Simulation summary

Task: estimate the DFT (PBEsol) result for Co3ZnH (Pm-3m).
Answer: largest atomic moment 1.22 μB, magnetisation 0.98 T, size of the spin polarisation at Fermi level 91 % and lead of parallel spins over the best other order 50 meV per magnetic atom